compound, symmetry, system, functional, remark, mean electron mass [electron masses]
Cd₂Cu₂Ba₂Te₅, C2/m, -, r2SCAN+D3(BJ)-ATM, doubtful, 0.44
K2SrPbSi2O7, P3, -, DFT (r2SCAN), -, 3.52
C18H12N4, P-1, at 1 GPa, HISS, -, 1.21
C9H11ClN2O, P-1, at 1 GPa, SCAN+rVV10, doubtful, 4.85
Ga₂ZnSSe₃, P1, -, DFT (PBEsol), -, 0.15
H₂Ca₂O₃, P-3m1, -1.6% uniaxial strain along [11-20], hybrid DFT (HSE06), -, 0.50
AuLi₃Cl₄, R3m, -, WC, -, 0.64
Hf2SSe3, Pm, -, r2SCAN+rVV10, -, 0.50
Zn₅MgSe₂Te₄, P3m1, +1.2% biaxial strain in the (0001) plane, GLLB-SC, -, 0.13
C₇H₈N₂O₂, Cc, -, HSE06+D3, -, 2.78
Zn₄Cd₃SSe₆, Cm, +1.5% uniaxial strain along [010], DFT (PBEsol), -, 0.08
CsHgN3O6, R3, "-4.5% biaxial strain in the (0001) plane, other dimensions held", DFT (r2SCAN), doubtful: two programs disagree under PBEsol, 0.69